DFT results

mono(dimethylamino)silane on bare IrO₂(110), undissociated, 0.83 molecules/nm²
functional: r2SCAN+rVV10
remark: partly dissociated, with a bond stretched by over 18%; the thin slab distorts; at best metastable, as a reacted form is lower in r2SCAN+rVV10
shortest bond from adsorbate Si to surface Ir: 2.46 Å
shortest bond from adsorbate N to surface Ir: 2.14 Å
shortest bond from adsorbate H to surface Ir: 1.61 Å
largest change in Si-H bond length on adsorption: 0.297 Å
largest change in Si-N bond length on adsorption: 0.127 Å
largest change in C-N bond length on adsorption: 0.045 Å